{"compound": "HfNaRbF₆", "space_group": "F4̄3m", "method": "HSE", "calculated E_gap [eV]": 9.46}